We ran DFT (r2SCAN) on La8PdGe5 (space group #82) and found that its avg. Bader vol. (La) is 25.0 Å3, its avg. Bader vol. (Pd) is 33.6 Å3 and its avg. Bader vol. (Ge) is 35.3 Å3.
When Y6CN2S3 (space group C2/m) is calculated with DFT (r2SCAN), the avg. Bader vol. (Y) is 14.2 Å3, the avg. Bader vol. (C) is 20.3 Å3, the avg. Bader vol. (N) is 17.6 Å3 and the avg. Bader vol. (S) is 25.5 Å3.
We ran r2SCAN+rVV10 on PtO2 (space group #186) and found that its avg. Bader vol. (Pt) is 13.2 Å3 and its avg. Bader vol. (O) is 10.8 Å3.
When LaYSe2 (space group R3m) is calculated with r2SCAN+rVV10, the avg. Bader vol. (La) is 25.9 Å3, the avg. Bader vol. (Y) is 15.9 Å3 and the avg. Bader vol. (Se) is 31.4 Å3.
We ran r2SCAN+U on CaCrNpO6 (space group #163) and found that its avg. Bader vol. (Ca) is 12.3 Å3, its avg. Bader vol. (Cr) is 7.7 Å3, its avg. Bader vol. (Np) is 13.3 Å3 and its avg. Bader vol. (O) is 14.4 Å3.
When TiNiAl5 (space group #123) is calculated with DFT (r2SCAN), the avg. Bader vol. (Ti) is 12.0 Å3, the avg. Bader vol. (Ni) is 28.2 Å3 and the avg. Bader vol. (Al) is 13.3 Å3.
When GaRhF6 (space group C2/m) is calculated with r2SCAN+rVV10, the avg. Bader vol. (Ga) is 6.5 Å3, the avg. Bader vol. (Rh) is 12.0 Å3 and the avg. Bader vol. (F) is 12.7 Å3.
When K4Mg2PbSn (space group #38) is calculated with DFT (r2SCAN), the avg. Bader vol. (K) is 27.2 Å3, the avg. Bader vol. (Mg) is 21.4 Å3, the avg. Bader vol. (Pb) is 82.8 Å3 and the avg. Bader vol. (Sn) is 82.1 Å3.
When ZrPt2Ag (space group #139) is calculated with DFT (r2SCAN), the avg. Bader vol. (Zr) is 12.2 Å3, the avg. Bader vol. (Pt) is 19.7 Å3 and the avg. Bader vol. (Ag) is 15.6 Å3.
We ran DFT (r2SCAN) on BaZn3 (space group #194) and found that its avg. Bader vol. (Ba) is 31.3 Å3 and its avg. Bader vol. (Zn) is 23.8 Å3.
When TiNi2Pd3 (space group #65) is calculated with DFT (r2SCAN), the avg. Bader vol. (Ti) is 9.1 Å3, the avg. Bader vol. (Ni) is 11.8 Å3 and the avg. Bader vol. (Pd) is 16.0 Å3.
We ran DFT (r2SCAN) on ScMgAg4 (space group #12) and found that its avg. Bader vol. (Sc) is 11.4 Å3, its avg. Bader vol. (Mg) is 6.2 Å3 and its avg. Bader vol. (Ag) is 22.9 Å3.